{"compound": "adsorbed Ru(CH3NC(CH3)NCH2) on Ru(10-11)", "method": "r2SCAN+rVV10//rev-vdW-DF2", "remark": "the same calculation in rev-vdW-DF2 missed its lab check", "formation energy (against Ru(s), CH4(g), NH3(g) and H2(g)) [eV]": 3.95}
{"compound": "O_i in a-InGaZnO4 (quench rate 270 K/ps)", "system": "at a site where it rests at charge 0 as a peroxide ion, with O bonded to Ga at 1.95 Å, Zn at 2.02 Å, and O bonded to Zn at 1.95 Å, In at 2.15 Å, Fermi level at the conduction band minimum, against ½O2", "method": "HISS", "remark": "a learned potential made the glass; not checked against measurements, and a related check on crystals missed; a single hole may be bound too weakly; one site in one model", "formation energy (charge -1) [eV]": -0.50}
{"compound": "SiH3 adsorbed on Mo(110) precovered with 7.1 F per nm²", "system": "1.12 nm² cell", "method": "RPBE//rev-vdW-DF2", "remark": "the same calculation in rev-vdW-DF2 missed its lab check on clean surfaces; the layer rearranges into a higher form than its reference, and a lower one may exist; an adsorbed state may be short-lived", "formation energy (against SiH4(g) and H2(g)) [eV]": -0.79, "change in adsorption energy from the clean surface (positive if weaker) [eV]": 0.82}
{"compound": "one added water molecule (whole or as two hydroxyls) in amorphous In-Ga-Zn oxide (In:Ga:Zn = 1:3:2)", "system": "at a site beside a void where it rests at charge 0 as two hydroxyls, with O bonded to Ga at 1.81 Å, Zn at 1.97 Å, and O bonded to Ga at 1.91 Å, Ga at 2.05 Å, Zn at 2.24 Å, Fermi level at the conduction band minimum, against water vapour", "method": "DD-PBE0", "remark": "a learned potential made the glass; not checked against measurements, and a related check on crystals missed; without dispersion; one site in one model", "formation energy (charge 0) [eV]": -0.64}
{"compound": "CH3N(CH2)CH2 adsorbed on Ni(111)", "method": "r2SCAN+rVV10//rev-vdW-DF2", "remark": "the same calculation in rev-vdW-DF2 missed its lab check", "formation energy (against CH4(g), NH3(g) and H2(g)) [eV]": 2.85}
{"compound": "Rh adatom on fcc Rh(311)", "system": "ideal cut", "method": "RPBE", "remark": "not checked against measurements", "formation energy (against the bulk) [eV]": 0.43}
{"compound": "interstitial H near the a-HfO2/a-InGa3Zn2O8 interface", "system": "3.3 Å into the amorphous InGa3Zn2O8 from interface 2, bonded to 1 O at charge +1, bonded to 1 O at charge -1, Fermi level at the VBM of amorphous InGa3Zn2O8, against H2 molecules", "method": "HSE06", "remark": "one site in one model; includes a wider rearrangement of the stack; the H stays a proton, with its electrons on the stack's own atoms; a charge may be bound only by the small cell; not checked against measurements", "formation energy (charge 0) [eV]": 0.89}
{"compound": "CH3CNHCH3 adsorbed on Ni-terminated δ-Ni2Si(100) (axes b < a < c)", "method": "r2SCAN+rVV10//rev-vdW-DF2", "remark": "the same calculation in rev-vdW-DF2 missed its lab check", "formation energy (against CH4(g), NH3(g) and H2(g)) [eV]": 2.45}
{"compound": "O-site Cl dopant in amorphous InGaZnO (In/Ga/Zn = 1/3/6)", "system": "at an O site originally bonded to Ga at 1.83 Å, Zn at 1.94 Å, Zn at 1.94 Å, Zn at 2.40 Å, Fermi level at the conduction band minimum, against ½Cl2 and ½O2", "method": "HISS", "remark": "a learned potential made the glass; not checked against measurements; one site in one model", "formation energy (charge +1) [eV]": 2.84}
{"compound": "N dopant at the O site of amorphous In-Zn-O with cation ratio In:Zn = 1:1", "system": "mean over sites, Fermi level at the conduction band minimum, against ½N2 and ½O2", "method": "HISS", "remark": "a learned potential made the glass; not checked against measurements, and a related check on crystals missed; a single hole may be bound too weakly", "formation energy (charge 0) [eV]": 4.81}
{"compound": "surface-bound SiCl2I on (10-11)-oriented hexagonal MoSi2 with silicon termination", "method": "RPBE//rev-vdW-DF2", "remark": "the same calculation in rev-vdW-DF2 missed its lab check; the surface itself rearranges; some starts fell apart, so it may be short-lived", "formation energy (against HCl(g), SiH4(g), HI(g) and H2(g)) [eV]": -1.91}
{"compound": "C2 adsorbed on the Si-terminated CoSi2(111) surface precovered with 16.1 Si atoms/nm²", "system": "1.12 nm² cell", "method": "rev-vdW-DF2", "remark": "this method missed its lab check on clean surfaces", "formation energy (against CH4(g) and H2(g)) [eV]": 5.15, "change in adsorption energy from the clean surface (positive if weaker) [eV]": 1.03}
{"compound": "O at an interstitial site in amorphous In-Ga-Zn oxide (In:Ga:Zn = 2:1:1 at. ratio)", "system": "at a site where it rests at charge 0 as a peroxide ion, with O bonded to In at 2.25 Å, In at 2.27 Å, In at 2.28 Å, and O bonded to In at 2.15 Å, In at 2.59 Å, Fermi level at the conduction band minimum, against ½O2", "method": "HSE06", "remark": "a learned potential made the glass; not checked against measurements, and a related check on crystals missed; one site in one model", "formation energy (charge 0) [eV]": 1.13, "formation energy (charge -2) [eV]": -1.36}
{"compound": "chain-C6 adsorbed on Si-terminated Mo3Si(110)", "system": "chain-C6: a chain of bare carbon atoms", "method": "r2SCAN+rVV10//rev-vdW-DF2", "remark": "the same calculation in rev-vdW-DF2 missed its lab check", "formation energy (against CH4(g) and H2(g)) [eV]": 11.51}
{"compound": "SiBr2Cl adsorbed on the Si-terminated (112) surface of tetragonal WSi2", "method": "optB88-vdW//rev-vdW-DF2", "remark": "the same calculation in rev-vdW-DF2 missed its lab check", "formation energy (against HCl(g), SiH4(g), HBr(g) and H2(g)) [eV]": -3.74}
{"compound": "Al(CH3CH(CH2)CH3)(acac) adsorbed on Al/Sc-terminated Al3Sc(111)", "system": "acac: acetylacetonate", "method": "rev-vdW-DF2", "remark": "this method missed its lab check", "formation energy (against Al(s), CH4(g), H2O(g) and H2(g)) [eV]": 4.58}